Simulation summary

Calculations on LuAcS3 in Cmcm with r2SCAN+rVV10 yield a net spin moment of 0.00 μ_B/atom.

Calculations on the (010) surface of LaPtGa2 in Cmcm (slab: large) with RPBE yield a C adsorption energy (RPBE) of 2.98 eV, a RPBE-calculated adsorption energy E_ads for CO of -0.81 eV and a difference in adsorption energy (C minus CO) calculated with the RPBE functional of 3.79 eV.